DFT results

Task: estimate the one-shot HSE06 on r²SCAN+rVV10 orbitals and geometries result for a (100)-cut slab of B1-MgO (Fm-3m) with 7 cationic layers and vacuum on both sides (3×3 cell, bare, doped with 1 Be for Mg per 79 Å² cell, dopants in the second cation layer) (remark: the same calculation in r2SCAN+rVV10 missed its lab check).
Answer: energy change on moving Be from the film's middle to the site, negative if favorable -0.071 eV per Be